Sc₄Mo₂Ga₃C₃ (C2/c); r2SCAN meta-GGA; elastic constant (C44) 82.8 GPa; elastic constant (C55) 83.9 GPa; elastic constant (C66) 81.9 GPa; elastic constant (C15) -0.8 GPa; elastic constant (C25) 5.4 GPa; elastic constant (C35) -0.1 GPa
K₂NdP₂S₇ (P2₁/c); r²SCAN+rVV10; elastic constant (C46) 1.6 GPa
RbSnS₄ (P2₁/c); r²SCAN+rVV10; elastic constant (C11) 36.8 GPa; elastic constant (C12) 15.8 GPa; elastic constant (C13) 14.7 GPa; elastic constant (C22) 70.6 GPa; elastic constant (C23) 16.6 GPa; elastic constant (C33) 23.5 GPa
CaZr(AsO₄)₂ (C2/m); r2SCAN meta-GGA; elastic constant (C44) 56.6 GPa; elastic constant (C55) 48.8 GPa; elastic constant (C66) 30.3 GPa; elastic constant (C15) 22.2 GPa; elastic constant (C25) 17.9 GPa; elastic constant (C35) 7.4 GPa